First-principles data

Within r2SCAN meta-GGA, Sc4TiAl5 (P4/mmm) is found to have an electronic density of states at the Fermi level N(EF) of 0.36 per eV per atom.
Within r2SCAN meta-GGA, Ca3Pt3Ga8 (C2/m) is found to have an electronic density of states at the Fermi level N(EF) of 0.32 per eV per atom.
Within r2SCAN meta-GGA, ScWRu2 (P4/mmm) is found to have an electronic density of states at the Fermi level N(EF) of 0.73 per eV per atom.
Within r2SCAN meta-GGA, Ta2Ni4Zn3 (P-3m1) is found to have an electronic density of states at the Fermi level N(EF) of 0.63 per eV per atom.